Calculated properties

* WMoO4 [P-6m2, hexagonal]: PBE+D3(BJ) a 2.823 Å, unit-cell parameter c 9.998 Å, density ρ 8.273 g/cm3, mean NN distance 2.044 Å